| Crystal | Space group | Method | Result |
|---|---|---|---|
| MgNi2Sn | P63/mmc, No. 194 | DFT (r2SCAN) | density of states at the Fermi level with spin-orbit coupling 0.58 per eV per atom |
| Pt2Ag3Zn4 | C2/m | DFT (r2SCAN) | density of states at the Fermi level with spin-orbit coupling 0.24 per eV per atom |
| YMg2Au4In | R-3m | DFT (r2SCAN) | density of states at the Fermi level with spin-orbit coupling 0.36 per eV per atom |
| BC2Ta3 | I4/mmm, No. 139 | DFT (r2SCAN) | density of states at the Fermi level with spin-orbit coupling 0.30 per eV per atom; atomisation energy per atom including spin-orbit effects 8.02 eV/atom |
| Y4Pt3Ga | Pmm2 | DFT (r2SCAN) | density of states at the Fermi level with spin-orbit coupling 0.64 per eV per atom |
| Pd12Cu5Au | C2/m | DFT (r2SCAN) | density of states at the Fermi level with spin-orbit coupling 1.07 per eV per atom |
| Al3AuLa2 | P63/mmc, No. 194 | DFT (r2SCAN) | density of states at the Fermi level with spin-orbit coupling 0.42 per eV per atom |
| As3Ni4SbSr2 | P-4m2, No. 115 | DFT (r2SCAN) | density of states at the Fermi level with spin-orbit coupling 0.61 per eV per atom |
| Co3Ir3Mo2 | Pm, No. 6 | DFT (r2SCAN) | density of states at the Fermi level with spin-orbit coupling 0.55 per eV per atom |
| Cr2Pt3Rh3 | Pmmm, No. 47 | DFT (r2SCAN) | density of states at the Fermi level with spin-orbit coupling 1.05 per eV per atom; atomisation energy per atom including spin-orbit effects 5.03 eV/atom |
| Au4Ge2Sc3 | P-62m, No. 189 | DFT (r2SCAN) | density of states at the Fermi level with spin-orbit coupling 0.36 per eV per atom |
| Ag3AuSr6 | P21/m, No. 11 | DFT (r2SCAN) | density of states at the Fermi level with spin-orbit coupling 0.74 per eV per atom |
| Cs4Np3Se8U | R-3m, No. 166 | r2SCAN+rVV10 | density of states at the Fermi level with spin-orbit coupling 0.20 per eV per atom |
| ordered Hf0.5Zr0.5Pd | P4/mmm, No. 123 | DFT (r2SCAN) | density of states at the Fermi level with spin-orbit coupling 0.94 per eV per atom |
| MnPt14W | P4/mmm, No. 123 | DFT (r2SCAN) | density of states at the Fermi level with spin-orbit coupling 0.95 per eV per atom; atomisation energy per atom including spin-orbit effects 5.40 eV/atom |
| Hf3InTi2 | Cmmm, No. 65 | DFT (r2SCAN) | density of states at the Fermi level with spin-orbit coupling 0.70 per eV per atom |
| AgIr2La2 | Immm, No. 71 | DFT (r2SCAN) | density of states at the Fermi level with spin-orbit coupling 0.64 per eV per atom |
| Ba3IrK3O8 | R-3m, No. 166 | DFT (r2SCAN) | density of states at the Fermi level with spin-orbit coupling 0.57 per eV per atom |
| Nb6PtTa3 | P21/m, No. 11 | DFT (r2SCAN) | density of states at the Fermi level with spin-orbit coupling 0.86 per eV per atom; atomisation energy per atom including spin-orbit effects 6.76 eV/atom |
| LaCeHgO2 | I4mm | DFT (r2SCAN) | density of states at the Fermi level with spin-orbit coupling 0.43 per eV per atom |
| AlRu2W | Fm-3m, No. 225 | DFT (r2SCAN) | density of states at the Fermi level with spin-orbit coupling 0.85 per eV per atom; atomisation energy per atom including spin-orbit effects 6.20 eV/atom |
| Pd4AgAu3 | P2/m | DFT (r2SCAN) | density of states at the Fermi level with spin-orbit coupling 0.55 per eV per atom |
| Mg4PtZn3 | P4/mmm, No. 123 | DFT (r2SCAN) | density of states at the Fermi level with spin-orbit coupling 0.31 per eV per atom; atomisation energy per atom including spin-orbit effects 2.33 eV/atom |
| PtV7 | I4/mmm, No. 139 | DFT (r2SCAN) | density of states at the Fermi level with spin-orbit coupling 0.64 per eV per atom; atomisation energy per atom including spin-orbit effects 4.97 eV/atom |
| ClSeTa | P21/m, No. 11 | r2SCAN+rVV10 | density of states at the Fermi level with spin-orbit coupling 0.17 per eV per atom |
| O6Sr2TaZn | C2/m, No. 12 | DFT (r2SCAN) | density of states at the Fermi level with spin-orbit coupling 0.36 per eV per atom |
| Ga5P3Te3 | Pmm2, No. 25 | r2SCAN+rVV10 | density of states at the Fermi level with spin-orbit coupling 0.03 per eV per atom |
| Fe2Ta3V | P4/mmm, No. 123 | DFT (r2SCAN) | density of states at the Fermi level with spin-orbit coupling 0.55 per eV per atom; atomisation energy per atom including spin-orbit effects 6.12 eV/atom |
| IrPY | P63/mmc, No. 194 | DFT (r2SCAN) | density of states at the Fermi level with spin-orbit coupling 0.59 per eV per atom; atomisation energy per atom including spin-orbit effects 5.93 eV/atom |
| GaHf2Te4 | C2/m, No. 12 | r2SCAN+rVV10 | density of states at the Fermi level with spin-orbit coupling 0.36 per eV per atom |
| Al4Au3Sr2Zn | P-4m2, No. 115 | DFT (r2SCAN) | density of states at the Fermi level with spin-orbit coupling 0.40 per eV per atom |
| LaHfCuAs3 | P21/m | DFT (r2SCAN) | density of states at the Fermi level with spin-orbit coupling 0.38 per eV per atom |